| formula | space group | case | method | result |
|---|---|---|---|---|
| CdSnF6 (cadmium tin fluoride) | Fm-3m | on the lattice of CaSnF6 | PBEsol | lowest Γ-point phonon frequency excluding acoustic modes (imaginary reported as negative) -28.76 1/cm; mean electronic dielectric constant ε_∞ 2.111; polarization-averaged long-wavelength refractive index 1.453; optical birefringence (extraordinary minus ordinary) 0.000 |
| FeMn3B2 | Fmm2 | +2% biaxial strain in the (001) plane, other dimensions held | LDA | DOS within ~0.2 eV of E_F 1.098 states/eV per atom; energy relative to the unstrained structure 15.39 meV atom⁻¹; mean biaxial stress (tension positive) 14.25 GPa |
| Ta-W-Nb-Ni compound Ta3W6NbNi2 | Immm | - | PET-OMat-S (machine-learned potential) | K_0 233 GPa |
| MgZn4SeTe4 | Imm2 | - | PBEsol | static relative permittivity 10.6 |